Crystal & System & Theory & Remark & Adsorption energy (negative if bound) [eV] \\
\hline
H2O2 adsorbed on bare monoclinic HfO2(-111) & coverage 0.76 per nm², intact & rev-vdW-DF2//r2SCAN+rVV10 & at best metastable, as a reacted form is lower in r2SCAN+rVV10 & -1.39 \\